{"formula": "orthorhombic CoSc3", "sg": "Pnma", "xc": "DFT (r2SCAN)", "Re εr at 633 nm wavelength": 0.53, "ε″(633 nm)": 23}
{"formula": "rhombohedral La2Pt7", "sg": "R-3m", "xc": "DFT (r2SCAN)", "Re εr at 633 nm wavelength": -4.2, "ε″(633 nm)": 27}
{"formula": "tetragonal CuMg2Pt4Si3", "sg": "P-4m2", "xc": "DFT (r2SCAN)", "Re εr at 633 nm wavelength": -11, "ε″(633 nm)": 18}
{"formula": "PdPt2Ga2", "sg": "R-3m", "xc": "DFT (r2SCAN)", "Re εr at 633 nm wavelength": -8.3, "ε″(633 nm)": 15}
{"formula": "orthorhombic Cu2Eu", "sg": "Imma", "xc": "DFT (r2SCAN)", "Re εr at 633 nm wavelength": -7.3, "ε″(633 nm)": 17}
{"formula": "tetragonal Ge3Pd4SnSr2", "sg": "P-4m2", "xc": "DFT (r2SCAN)", "Re εr at 633 nm wavelength": -11, "ε″(633 nm)": 11}
{"formula": "tetragonal B2Ru5Sc2V", "sg": "P4/mbm", "xc": "DFT (r2SCAN)", "Re εr at 633 nm wavelength": 13, "ε″(633 nm)": 30}
{"formula": "LaCuZn2", "sg": "Cmcm", "xc": "DFT (r2SCAN)", "Re εr at 633 nm wavelength": -4.1, "ε″(633 nm)": 31}
{"formula": "tetragonal TiV2", "sg": "I4/mmm", "xc": "DFT (r2SCAN)", "Re εr at 633 nm wavelength": 4.7, "ε″(633 nm)": 19}
{"formula": "orthorhombic Au5BiPd6", "sg": "Immm", "xc": "DFT (r2SCAN)", "Re εr at 633 nm wavelength": -8.9, "ε″(633 nm)": 19}
{"formula": "monoclinic AgAu2Zn6", "sg": "C2/m", "xc": "DFT (r2SCAN)", "Re εr at 633 nm wavelength": -16, "ε″(633 nm)": 19}
{"formula": "orthorhombic IrPd2Y5", "sg": "Pbam", "xc": "DFT (r2SCAN)", "Re εr at 633 nm wavelength": -4.6, "ε″(633 nm)": 15}
{"formula": "Cs2Yb2AsP", "sg": "P4mm", "xc": "r2SCAN+rVV10", "Re εr at 633 nm wavelength": 5.5, "ε″(633 nm)": 1.0}
{"formula": "tetragonal Ag3Ga4MgSr2", "sg": "P-4m2", "xc": "DFT (r2SCAN)", "Re εr at 633 nm wavelength": -14, "ε″(633 nm)": 10}
{"formula": "tetragonal CuGeP2", "sg": "I-42d", "xc": "DFT (r2SCAN)", "Re εr at 633 nm wavelength": 0.48, "ε″(633 nm)": 2.7}
{"formula": "Sr2AgAu7", "sg": "P-4m2", "xc": "DFT (r2SCAN)", "Re εr at 633 nm wavelength": -4.9, "ε″(633 nm)": 9.7}
{"formula": "LaRh2IrGa4", "sg": "R-3m", "xc": "DFT (r2SCAN)", "Re εr at 633 nm wavelength": 2.0, "ε″(633 nm)": 15}
{"formula": "CaLa2N", "sg": "R3m", "xc": "r2SCAN+rVV10", "Re εr at 633 nm wavelength": -3.5, "ε″(633 nm)": 7.9}
{"formula": "monoclinic BiSb3Se2Y6", "sg": "C2/m", "xc": "r2SCAN+rVV10", "Re εr at 633 nm wavelength": 8.4, "ε″(633 nm)": 6.8}
{"formula": "tetragonal GeMgRu", "sg": "P4/nmm", "xc": "DFT (r2SCAN)", "Re εr at 633 nm wavelength": -0.23, "ε″(633 nm)": 23}
{"formula": "tetragonal Au3MgSr2Zn4", "sg": "P-4m2", "xc": "DFT (r2SCAN)", "Re εr at 633 nm wavelength": -16, "ε″(633 nm)": 14}
{"formula": "tetragonal Cu2GeInTe4", "sg": "I-42m", "xc": "r2SCAN+rVV10", "Re εr at 633 nm wavelength": 9.5, "ε″(633 nm)": 7.1}
{"formula": "MgCrON", "sg": "P4/mmm", "xc": "DFT (r2SCAN)", "Re εr at 633 nm wavelength": 9.9, "ε″(633 nm)": 2.0}
{"formula": "cubic CGa2Sc6", "sg": "Fm-3m", "xc": "DFT (r2SCAN)", "Re εr at 633 nm wavelength": -2.1, "ε″(633 nm)": 20}
{"formula": "cubic NbScW4", "sg": "F-43m", "xc": "DFT (r2SCAN)", "Re εr at 633 nm wavelength": 8.8, "ε″(633 nm)": 33}
{"formula": "hexagonal GeMnNi", "xc": "DFT (r2SCAN)", "Re εr at 633 nm wavelength": 4.8, "ε″(633 nm)": 27}
{"formula": "La3Ga3Si2", "sg": "Cmcm", "xc": "DFT (r2SCAN)", "Re εr at 633 nm wavelength": 2.7, "ε″(633 nm)": 19}
{"formula": "tetragonal Ru2Ta3W", "sg": "P4/mmm", "xc": "DFT (r2SCAN)", "Re εr at 633 nm wavelength": 9.9, "ε″(633 nm)": 36}
{"formula": "tetragonal CaGeRh2Si", "sg": "P4/nmm", "xc": "DFT (r2SCAN)", "Re εr at 633 nm wavelength": -8.9, "ε″(633 nm)": 12}
{"formula": "rhombohedral MoPd3", "sg": "R-3m", "xc": "DFT (r2SCAN)", "Re εr at 633 nm wavelength": -14, "ε″(633 nm)": 34}
{"formula": "tetragonal ZnZr7", "sg": "P4/mmm", "xc": "DFT (r2SCAN)", "Re εr at 633 nm wavelength": -9.2, "ε″(633 nm)": 23}
{"formula": "Ti3MnRh2Al3", "sg": "P-62m", "xc": "DFT (r2SCAN)", "Re εr at 633 nm wavelength": 17, "ε″(633 nm)": 31}